Benchmark for SnBr2 (P63/m)

Lattice constant a
- calculated, r2SCAN meta-GGA: 12.77 Å
- calculated, r2SCAN+rVV10: 12.35 Å
- experiment: 12.282 Å (hexagonal, single crystal, X-ray diffraction)

Lattice constant c
- calculated, r2SCAN+rVV10: 4.326 Å
- calculated, r2SCAN meta-GGA: 4.339 Å
- experiment: 4.357 Å (hexagonal, single crystal, X-ray diffraction)